Calculated properties

Experiment gives Ba5 O15 Ta4 (P-3m1) an optical gap of 4.06 eV (undoped). At the DD-r²SCANH level, a gold atom occupying a tantalum lattice site (3-fold site) in Ba5 O15 Ta4 (P-3m1) (substitution level 1/4) shows a computed largest energy gap near the Fermi level of 3.758 eV and a computed energy gap between occupied and unoccupied states of 3.758 eV.
At the B3PW91 level, Ba2GeAs2 (P21/c) shows a computed largest energy gap near the Fermi level of 1.371 eV and a computed energy gap between occupied and unoccupied states of 1.371 eV.
As measured, undoped GaP (F-43m) has a band gap of 2.24 eV (300 K). At the DFT-HSE06 level, Cl substituting for P in zinc-blende GaP (F-43m) (1 in 16) shows a computed largest energy gap near the Fermi level of 1.704 eV and a computed energy gap between occupied and unoccupied states of 0.000 eV.
According to DFT-HSE06, a neutral antimony antisite on the aluminum site in Al1 Hf2 Pt2 Sb1 (Fdd2) (24-atom supercell) has a computed largest energy gap near the Fermi level of 1.145 eV and a computed energy gap between occupied and unoccupied states of 0.000 eV.